Computed values

Crystal	Space group	Method	Result
Li3MgPd2Ge2	I-42d	r2SCAN, for the best-conducting or the mean polarisation	E$_{pl}$ of the lowest plasmon mode (best-conducting or average polarization) 2.54 eV
RaSr$_3$	Pm-3m	r2SCAN meta-GGA	logarithmic moment ω$_{log}$ of the Eliashberg spectral function at the r2SCAN level 4.6 meV; λ$_{ep}$⟨(ħω)²⟩ with the r²SCAN functional 5 meV²
Ca$_3$N	P-3m1	BEEF-vdW	net magnetization 0.00 μB per atom
NaMgPtH6	F-43m	r2SCAN meta-GGA	enthalpy of formation -0.24 eV atom⁻¹